Simulation summary

Within r²SCAN+rVV10, NiCu6 (C2/m) (-1.5% uniaxial strain along [010]) is found to have a DOS near EF (about ±0.2 eV) of 0.406 states/eV per atom, a strain energy of 1.323 meV atom⁻¹ and a uniaxial stress (tension positive) of -2.809 GPa.
Within PBEsol+SOC, Ag1 Ti1 (Pm-3m, #221) (lattice fixed to that of TiRu) is found to have a DOS near EF (about ±0.2 eV) of 1.228 states/eV per atom, a highest spin magnetic moment among all atomic sites of 0.506 μ_B and a maximum magnitude of the site-projected orbital moment of 0.003 μ_B.
Al1 Ga1 Zn2 (Pmma, #51) was studied in r²SCAN, where its DOS near EF (about ±0.2 eV) equals 0.279 states/eV per atom.
NbMoRuCo (F-43m) (-1.2% uniaxial strain along [111]) was studied in GGA-PBEsol, where its DOS near EF (about ±0.2 eV) equals 1.530 states/eV per atom, its mean Fermi velocity ⟨vF⟩ equals 1.899 10⁵ m/s, its spin polarization near the Fermi level equals -29.65 %, its highest spin magnetic moment among all atomic sites equals 0.404 μ_B, its magnetocrystalline anisotropy per atom (positive favours an easy axis over an easy plane) equals 0.009 meV atom⁻¹ and its magnetocrystalline anisotropy constant K (K > 0 for an easy axis) equals 0.101 MJ/m³.
Within r²SCAN, Al3 Pt1 Y4 (Pmm2, #25) (-4.5% (010) biaxial strain) is found to have a DOS near EF (about ±0.2 eV) of 0.739 states/eV per atom, a strain energy of 40.11 meV atom⁻¹ and a half-trace of the in-plane stress tensor (compression negative) of -6.328 GPa.
Ga2 In1 (I4/mmm, #139) was studied in r²SCAN+SOC, where its DOS near EF (about ±0.2 eV) equals 0.398 states/eV per atom and its mean Fermi velocity ⟨vF⟩ equals 14.00 10⁵ m/s.
Within PBEsol+SOC, Ti6CoBi (Pm-3) (at 6 GPa) (remark: doubtful: the average over energy may be far from the value at the Fermi level itself, and can even change the other way) is found to have a DOS near EF (about ±0.2 eV) of 1.126 states/eV per atom.
Within HSE, Nb5AlC2 (P-6m2) (on the lattice of Zr5AlC2) is found to have a DOS near EF (about ±0.2 eV) of 0.557 states/eV per atom.
HfPdGa (P-62m) was studied in r²SCAN+SOC (remark: doubtful), where its DOS near EF (about ±0.2 eV) equals 0.302 states/eV per atom.
Within optB88-vdW, Al1 Cu1 F5 (Immm, #71) is found to have a DOS near EF (about ±0.2 eV) of 0.186 states/eV per atom, a spin polarization near the Fermi level of -99.96 % and a highest spin magnetic moment among all atomic sites of 0.764 μ_B.
Within WC, Sc3InO (Pm-3m) is found to have a DOS near EF (about ±0.2 eV) of 0.676 states/eV per atom.
Within HSE06+D3(BJ), simple cubic phosphorus (pressurized to 5 GPa) is found to have a DOS near EF (about ±0.2 eV) of 0.240 states/eV per atom and a mean Fermi velocity ⟨vF⟩ of 19.05 10⁵ m/s.